Simulation summary

Calculations on the band of the symmetric Hf-Cl stretch of Cl bonded to Hf (one mode per cell) at the reacting site after the step O-H* + HfCl4 → O-HfCl3* + HCl on α-quartz SiO₂(0001) with 9.7 geminal silanols per nm² (lateral cell size 1.4 nm²) with rev-vdW-DF2 (remark: not checked against measurements; the product may have lower forms; less sure, as it couples to atoms that were held) yield an absolute IR intensity A per cell (E-field perpendicular to the surface) of 7.3 km/mol. Calculations on the band of the symmetric Ge-Si stretch of SiH2 bonded to two Ge (one mode per cell) at the reacting site before the step SiH2* → SiH* + H* (bridging neighbouring atoms of two dimers in one row (Ge and Ge)) on 1 ML Ge/Si(001)-2×1, otherwise clean (lateral cell size 2.4 nm²) with r²SCAN+rVV10 (remark: not checked against measurements; less sure, as it couples to atoms that were held) yield an absolute IR intensity A per cell (E-field perpendicular to the surface) of 0.2 km/mol.